DFT results

formula	symmetry	system	theory	electronic DOS in a window of about ±0.4 eV centered on the Fermi energy [states/eV per atom]
Zr₃CN₂	I4/mmm	-	LAK	0.249
Co₃NiSi₈	Pmmm	V_Co[0] defect (site 2 of 2), 24-atom cell	r2SCAN	0.224